α-cristobalite SiO2(101) with 4.9 OCH3 per nm², etch step (*O)3Si(OCH3) + HCl(g) → (*O)2SiCl(OCH3) + *OH (HCl breaking the Si-O back bond), computational cell spanning 1.63 nm² in the surface plane
functional: r2SCAN+rVV10
remark: charges from the smooth valence density
total QTAIM charge of the gas-derived atoms at the transition state: -0.05 e
summed Bader partial charge of the atoms supplied by the gas (after reaction, before product desorption): -0.08 e